* BiNiO3 (R3c), spins alternating (0001) planes: GGA-PBE density ρ 8.965 g/cm³, mean nearest-neighbour distance 2.042 Å